First-principles data

K3ZnH5 [I4/mcm], (100) surface, ending in K over 2 H, from the bulk band edges | r²SCAN | electron affinity (EA) -0.3 eV
Ca6GaN5 [P6_3/mcm, no. 193], (0001) surface plane, outermost layer half a layer of Ca, subsurface GaN3, from the bulk band edges | r²SCAN (remark: The ionisation energy lies outside the usual range, so it may be wrong) | electron affinity (EA) 0.6 eV
YCuHfS4 [Imma], (001) surface, ending in Hf2S4 over Cu, from the bulk band edges | r²SCAN | electron affinity (EA) 5.2 eV
VO2 [Pca2_1, no. 29], (010) surface plane, outermost layer O, subsurface V, O and O, from the bulk band edges | r2SCAN+U | electron affinity (EA) 6.1 eV
ordered Ga0.875Al0.125P [F-43m, no. 216], (110) surface plane, outermost layer Ga4P4, subsurface Ga3AlP4, from the bulk band edges | r²SCAN | electron affinity (EA) 3.7 eV
CaFeOSe [Cmc2_1, no. 36], (130) surface plane, outermost layer O, subsurface Fe, from the bulk band edges | HSE06 | electron affinity (EA) 2.2 eV
CdZnTeSe [R3m, no. 160], (11-20) surface plane, outermost layer CdZnTeSe, subsurface CdZnTeSe, from the bulk band edges | r2SCAN+rVV10 | electron affinity (EA) 4.4 eV
CdGaSbS [R3m], (11-20) surface, ending in CdGaSbS over CdGaSbS, from the bulk band edges | r2SCAN+rVV10 | electron affinity (EA) 4.3 eV
ordered Mg0.5Zn0.5S [P-4m2, no. 115], (112) surface plane, outermost layer MgZnS2, subsurface MgZnS2, from the bulk band edges | r²SCAN | electron affinity (EA) 3.3 eV
ordered Cs0.75Na0.25Pb [Cmcm, no. 63], (010) surface plane, outermost layer Cs, subsurface 2 Pb, from the bulk band edges | r²SCAN | electron affinity (EA) 1.4 eV
beta-V2O5, (10-2) surface plane, outermost layer half a layer of O, subsurface O (out of VO), O, V, V (out of VO), half a layer of O and O, from the bulk band edges | r2SCAN+rVV10 | electron affinity (EA) 7.4 eV; vs measured: V2O5 (Pmmn): electron affinity = 6.46 eV
weberite-type Ag2ZnAlF7, (110) surface plane, outermost layer half a layer of F, subsurface F and F, from the bulk band edges | r²SCAN | electron affinity (EA) 4.7 eV
Cs2PdI2Br4 [I4/mmm, no. 139], (101) surface plane, outermost layer Cs, subsurface 2 Br, from the bulk band edges | r2SCAN+rVV10 | electron affinity (EA) 4.6 eV
zinc-blende BeS [F-43m, no. 216], (211) surface plane, outermost layer half a layer of BeS, subsurface BeS, from the bulk band edges | HSE06 | electron affinity (EA) 2.7 eV
Rb7Au5O2 [Immm, no. 71], (101) surface plane, outermost layer Au, subsurface 2 Rb, from the bulk band edges | HSE06 | electron affinity (EA) 2.3 eV
Zn2Si2As3P [C2, no. 5], (11-1) surface plane, outermost layer ZnAs, subsurface SiAs, from the bulk band edges | r²SCAN | electron affinity (EA) 3.8 eV